Computed values

## ordered MoS1.5Se0.5 (Pm, no. 6), neutral selenium vacancy defect, 36-atom cell
r²SCAN+D3(BJ) results
mean outward shift of the defect site's first shell of neighbours: -0.019 Å
largest shift of a host atom: 0.114 Å

## CaZn5 (P6/mmm, no. 191)
MACE-MPA-0 (machine-learned potential) results
formation energy: -0.23 eV/atom
observed: formation enthalpy = -33 kcal/mol (hexagonal, 298 K)

## In2S2Te (C2, no. 5)
SCAN results
calculated band gap: 0.00 eV

## Fe3Co2Ni (Cmmm, no. 65)
MEAM (force field) results
remark: doubtful: it relaxed to a cell whose proportions differ from the given one's by over 8%
shear modulus (Hill average): 63.92 GPa
Young's modulus (Hill average): 173.6 GPa
Poisson's ratio (Hill average): 0.358
longitudinal speed of sound in a polycrystal: 5.941 km/s
transverse speed of sound in a polycrystal: 2.792 km/s
elastic Debye temperature: 413.2 K

## VCoNiSi6(1 0 0) surface (I4mm, no. 107), 5.4 Å film
PBE results
remark: doubtful: the cell's symmetry or starting geometry may have kept it from a lower structure
mean distance to the nearest neighbour: 2.342 Å
distance between the film's outermost nuclei: 3.754 Å
shortest distance between two atoms: 2.266 Å

## ordered K2LiAs0.5P0.5 (Amm2, no. 38)
HSE06 results
remark: doubtful: it includes the strain energy of another functional's geometry
energy of mixing from K2LiAs and K2LiP in the Cmcm structure: 0.595 meV/atom

## LiAg2Cd (Fm-3m, no. 225), neutral antisite lithium on the cadmium sublattice, 32-atom cell
LDA results
density of states within about 0.4 eV of the Fermi level: 0.311 states/eV per atom

## AlSb(1 0 0) surface (I-4m2, no. 119), 13.7 Å film
PBE results
density of states within about 0.2 eV of the Fermi level: 0.405 states/eV per atom